At the r2SCAN level, wurtzite ZnO with Cd on 25% of the cation sites ((0001) film at -3% biaxial strain, one quasi-random Zn36Cd12O48 cell, single domain) (remark: the same calculation in r2SCAN+rVV10 missed its lab check) shows a clamped-film piezoelectric coefficient d$_{33}$,f along the film normal of 4.18 pm/V.